{"formula": "Ta2S3", "sg": "P6322", "xc": "DFT-r2SCAN", "remark": "may be too low, without LO-TO splitting", "ω_max [cm^-1]": 420}
{"formula": "Li2GeO3 (lithium metagermanate)", "sg": "Cmc21", "case": "at a temperature of 600 K", "xc": "DFT-r2SCAN", "lattice thermal conductivity along the a axis within a single 100 nm grain [W/mK]": 3.3, "b-axis κph within one 100 nm crystallite [W/mK]": 4.2, "intragrain lattice thermal conductivity along c for a grain size of 100 nm [W/mK]": 6.2}
{"formula": "TiFeF6", "sg": "P-1", "case": "at a temperature of 300 K", "xc": "r2SCAN+U", "frequency ω at which the normalized cumulative κL reaches 50% [cm^-1]": 65, "frequency ω at which the normalized cumulative κL reaches 90% [cm^-1]": 456}
{"formula": "Ba2ZnS3", "sg": "Pnma", "xc": "r2SCAN+rVV10 and r2SCAN", "strongest infrared line wavenumber [cm^-1]": 177, "integrated IR intensity (strongest peak) [km/mol]": 723, "sum of infrared (IR) band intensities [km/mol]": 2067, "maximum polar-mode LO frequency ωLO [cm^-1]": 320}